With rev-vdW-DF2, we obtain for the elementary step CH2N* → CH2* + N* at the Al/Ru-terminated (110) surface of RuAl a r(C···N) of the scissile bond in the transition structure of 1.92 angstrom, a modulus of the imaginary harmonic frequency of the transition structure on a rigid slab of 415 cm^-1, a total net Bader charge of the adsorbed species in the TS geometry of -1.44 e and a ZPE correction to the forward barrier of -0.13 eV. Calculations on HCN* → CH* + N* on an Al3Sc(111) slab (Al/Sc-terminated) with a preadsorbed N coverage of 12.1 nm⁻² (slab cell with a surface area of 1.16 nm²) with rev-vdW-DF2 (remark: the layer has a lower arrangement that the search missed; the surface itself rearranges; the layer rearranges into a lower form than its reference; may include a further rebuilding of the surface) yield a r(C···N) of the scissile bond in the transition structure of 2.22 angstrom, a modulus of the imaginary harmonic frequency of the transition structure on a rigid slab of 341 cm^-1, a total net Bader charge of the adsorbed species in the TS geometry of -3.25 e and a ZPE correction to the forward barrier of -0.05 eV. With rev-vdW-DF2, we obtain for the elementary step CH2N* → CH2* + N* at the Si/Ti-terminated (0001) surface of Ti5Si3 (remark: the program warned about an electronic state) a r(C···N) of the scissile bond in the transition structure of 2.01 angstrom, a modulus of the imaginary harmonic frequency of the transition structure on a rigid slab of 491 cm^-1, a total net Bader charge of the adsorbed species in the TS geometry of -1.96 e and a ZPE correction to the forward barrier of -0.10 eV.